First-principles data

| Compound | Symmetry | System | Functional | Sb IS vs. InSb [mm/s] | Sb Mössbauer quadrupole coupling constant e²qQ [mm/s] | Principal component of the electric field gradient at the antimony site [×10²¹ V/m²] | Asymmetry parameter of the electric field gradient at Sb |
|---|---|---|---|---|---|---|---|
| Fe2Sb | I4/mmm | 121Sb Mössbauer spectrum | r2SCAN meta-GGA | 0.73 | 4.28 | -9.75 | 0.00 |